First-principles data

DFT (PBEsol) run on BeCd4MgSe2Te4 (C2) finished: volume per atom = 29.4 Å³/atom
r2SCAN+rVV10 run on Al2As2GaSb (P3m1) finished: harmonic mean of the directional hole effective masses = 0.195 m0
HSE06 hybrid DFT run on Sc2S3 (C2/m), -2.25% uniaxial strain along [010], other dimensions held finished: calculated energy band gap = 1.97 eV; vs lab value: unstrained Sc2S3 (Fddd): band gap 2.78 eV
MACE-MPA-0 (machine-learned potential) run on BaMgSr2 (P4/mmm) finished: arithmetic mean of the Voigt and Reuss shear moduli = 9.28 GPa, Young's modulus E in the Hill approximation = 22.93 GPa, C11 = 26.00 GPa, C12 = 7.99 GPa, C13 = 10.66 GPa, C33 = 19.75 GPa
HSE06 hybrid DFT run on Lu2SbTe (P4/mmm) (remark: doubtful: it includes the strain energy of another functional's geometry) finished: enthalpy of formation = -1.28 eV atom⁻¹
DFT (PBEsol) run on Al2Ga2InN5 (Imm2) finished: enthalpy of formation = -0.79 eV atom⁻¹
HSE06 hybrid DFT run on FeB (P-6m2), +2.25% biaxial strain in the (11-20) plane, other dimensions held (remark: without LO-TO splitting) finished: highest-frequency Γ mode without LO–TO splitting = 589 cm⁻¹
HSE06 hybrid DFT run on Ba2Cu2O2Se2Zn (I4/mmm) finished: enthalpy of formation = -1.54 eV atom⁻¹